DFT results

Crystal, Space group, System, Method, Ni solution enthalpy [eV], Enthalpy of solution of Ni at saturation [eV], V(cell with one Ni solute) − V(pristine cell) [Å^3]
rhombohedral Hf₅N₄, R-3m, isolated Ni impurity, r2SCAN, 0.69, 1.51, 10.7
hexagonal AlTa₄C₃, P6₃/mmc, isolated Ni impurity, r2SCAN, 0.14, 1.50, -3.1
hexagonal Nb₅Si₃, P6₃/mcm, isolated Ni impurity, r2SCAN, 0.13, 0.76, -1.1
Hf3Co, Cmcm, dilute Ni solute, r2SCAN, -1.06, -0.06, -0.2